First-principles data

- Cd4GeSiO8 (P2/m), +0.8% biaxial strain parallel to (010): GGA-PBEsol (remark: doubtful: two programs disagree under PBEsol) harmonic average of the effective mass of holes over crystal directions 1.881 mₑ
- Pb2ScBiO6 (R-3): mBJ (remark: doubtful) harmonic average of the effective mass of holes over crystal directions 1.367 mₑ
- N2S3O (Cc): rev-vdW-DF2 (remark: doubtful) harmonic average of the effective mass of holes over crystal directions 4.063 mₑ
- K2NaLaF6 (I4/m), +1.5% biaxial strain parallel to (001): GGA-PBEsol (remark: doubtful) harmonic average of the effective mass of holes over crystal directions 4.390 mₑ
- Cu2In2Se2TeS (P1): r²SCAN (remark: doubtful: the gap is so narrow that the bands may be inverted) harmonic average of the effective mass of holes over crystal directions 0.343 mₑ
- Hg6TeS3Se2, nanosheet, biaxial in-plane strain ε = +0.8%: GGA-PBEsol (remark: doubtful) harmonic average of the effective mass of holes over crystal directions 0.243 mₑ
- In3Sc2N5 (C2/m), uniaxial strain ε = +3% along [001]: GGA-PBEsol harmonic average of the effective mass of holes over crystal directions 0.451 mₑ, strain-induced change in total energy 10.60 meV atom⁻¹, σ (uniaxial, tension positive) 9.647 GPa
- AgNa2VSe4 (I-42m): GGA-PBEsol harmonic average of the effective mass of holes over crystal directions 0.588 mₑ
- ScTeCl (Pmmn): rev-vdW-DF2 (remark: doubtful) harmonic average of the effective mass of holes over crystal directions 0.309 mₑ
- C10H12P2O4 (P-1), at 2 GPa: SOGGA11 harmonic average of the effective mass of holes over crystal directions 2.096 mₑ
- Pb5Se4Te (R3m): GGA-PBEsol harmonic average of the effective mass of holes over crystal directions 0.660 mₑ
- GeHfO4 (Amm2): GGA-PBEsol (remark: doubtful) harmonic average of the effective mass of holes over crystal directions 3.266 mₑ
- moganite (SiO2) (C2/c), -3% uniaxial strain along [100]: r²SCAN (remark: doubtful) harmonic average of the effective mass of holes over crystal directions 3.252 mₑ
- Ca3Sc3Si2TaO14 (P321): r²SCAN (remark: doubtful) harmonic average of the effective mass of holes over crystal directions 3.978 mₑ
- HfSn2S5Se (Cm), at 1 GPa: rev-vdW-DF2 (remark: doubtful) harmonic average of the effective mass of holes over crystal directions 0.551 mₑ
- CaHfO3 (P63/mmc): GGA-PBEsol harmonic average of the effective mass of holes over crystal directions 1.580 mₑ